Calculated properties

According to PET-OMat-S (machine-learned potential), Rh3Al5 (P4mm) has a lowest ω_opt(Γ) (< 0 if imaginary) of 57.20 cm^-1.

According to PET-OMat-S (machine-learned potential), GeS2 (I-42d) has a lowest ω_opt(Γ) (< 0 if imaginary) of 86.14 cm^-1.

At the GGA-PBEsol level, Au5Cu (P4/mmm) shows a lowest ω_opt(Γ) (< 0 if imaginary) of 39.35 cm^-1.

At the r2SCAN+D3(BJ) level, TiTe3 (Cmcm) shows a lowest ω_opt(Γ) (< 0 if imaginary) of 12.02 cm^-1.